DFT results

The (100) face of orthorhombic PbSnS2 [Pmmn] (6.2 Å slab) was studied in vdW-DF-cx, where its calculated bandgap energy equals 0.00 eV. Experimentally, bulk PbSnS2 (Pnma) has an optical gap of 1.05 eV.